{"compound": "Ti2MoCo6Al3", "space_group": "P4/mmm", "method": "PBEsol", "volume per atom [Å^3/atom]": 11.9}
{"compound": "Sc8Mn3SnN2", "space_group": "#38", "method": "PET-OMat-S (machine-learned potential)", "ΔHf [eV/atom]": -0.41}
{"compound": "strontium silicofluoride (SrSiF6)", "space_group": "#148", "system": "lattice fixed to that of SrGeF6", "method": "rMGGAC", "calculated minimum direct band gap [eV]": 8.594}
{"compound": "LaCr7O12", "space_group": "#204", "method": "PBEsol", "net magnetization [Bohr magnetons per atom]": 1.05}
{"compound": "cubic titanium disulphide", "system": "under uniaxial strain of -1.6% in the [001] direction", "method": "LAK", "calculated bandgap [eV]": 0.00, "experiment": "unstrained TiS2 (1T, P-3m1): band gap = 0.17 eV"}
{"compound": "BaAl2V2O8", "space_group": "#147", "method": "SCAN", "net magnetization [Bohr magnetons per atom]": 0.15}
{"compound": "BaIrPb", "space_group": "P4/nmm", "system": "at 4 GPa", "method": "LDA", "density of states within about 0.2 eV of the Fermi energy [states/eV per atom]": 0.700}
{"compound": "MgCdSn2O6", "space_group": "R3", "method": "MS1", "ΔHf [eV/atom]": -1.85}